At the HSE06+SOC level, In0.4375Ga0.5625As/In0.4375Al0.5Ga0.0625As on In0.375Al0.625As(001) shows a conduction band discontinuity ΔE_c (positive if higher in In0.4375Al0.5Ga0.0625As) of 0.478 eV, a valence band discontinuity ΔE_v (positive if higher in In0.4375Ga0.5625As) of 0.273 eV, a calculated band gap of In0.4375Ga0.5625As of 0.719 eV and a calculated band gap of In0.4375Al0.5Ga0.0625As of 1.47 eV.
At the r2SCAN+rVV10 with HSE06 band edges level, the P6_3/mmc Zr(10-11)/Pm-3m SrZrO3(110) interface (remark: this method failed a lab check: a barrier's change between two metals on one substrate) shows a φ_Bn of 0.395 eV and a φ_Bp of 4.45 eV.
At the a dielectric-dependent hybrid+SOC level, a β-Al0.25In0.25Ga1.5O3/β-AlIn0.5Ga0.5O3 heterostructure on a (001) β-Ga2O3 substrate shows a conduction band discontinuity ΔE_c (positive if higher in β-AlIn0.5Ga0.5O3) of 0.140 eV, a calculated band gap of β-Al0.25In0.25Ga1.5O3 of 5.04 eV and a calculated band gap of β-AlIn0.5Ga0.5O3 of 5.14 eV.
According to r2SCAN with HSE06 band edges, Pd2Si on InAlAs2(001) (remark: this method failed a lab check: a barrier's change between two contacts on one III–V crystal; this method failed a lab check: a barrier's change between two nitrides or other such compounds on Si or Ge) has a φ_Bn of 0.627 eV and a φ_Bp of 0.733 eV.
At the r2SCAN+rVV10 with HSE06 band edges level, F-43m LiAlSi(100) on C2/m Ga2O3(100) shows a valence band discontinuity ΔE_v (positive if higher in LiAlSi) of 4.01 eV and a conduction band discontinuity ΔE_c (positive if higher in LiAlSi) of 0.303 eV.
According to r2SCAN+rVV10 with HSE06 band edges, Pnma SrV2O6(001) on Fm-3m SrF2(110) has a valence band discontinuity ΔE_v (positive if higher in SrV2O6) of 1.94 eV and a conduction band discontinuity ΔE_c (positive if higher in SrV2O6) of -2.93 eV.
At the r2SCAN+rVV10 with HSE06 band edges level, P4_2/mnm SnO2(110) on Cmcm CaSO4(100) shows a valence band discontinuity ΔE_v (positive if higher in SnO2) of 0.323 eV and a conduction band discontinuity ΔE_c (positive if higher in SnO2) of -5.04 eV.
According to r2SCAN+rVV10, Fd-3m Si(100) grown on I-42d SiO2(100), coincidence cell 3 has a shortest interatomic distance across the interface of 1.63 Å.